tetragonal Sr2Pt4InSb3 [#115]
functional: r²SCAN
reflectance (450 nm): 37 %
reflectance (550 nm): 55 %
reflectance (633 nm): 54 %
reflectance (650 nm): 54 %

tetragonal Ba2CaPd3Sb4 [#115]
functional: r2SCAN+rVV10
reflectance (450 nm): 34 %
reflectance (550 nm): 32 %
reflectance (633 nm): 35 %
reflectance (650 nm): 37 %